Calculated properties

At the r2SCAN level, LaAu5Ga2 (Immm) shows an optical reflectivity R at 450 nm of 51 %, an optical reflectivity R at 550 nm of 62 %, an optical reflectivity R at 633 nm of 68 % and an optical reflectivity R at 650 nm of 69 %.

According to r2SCAN, tetragonal Ti5Zn2Sn (I4/mmm) has an optical reflectivity R at 450 nm of 49 %, an optical reflectivity R at 550 nm of 52 %, an optical reflectivity R at 633 nm of 52 % and an optical reflectivity R at 650 nm of 53 %.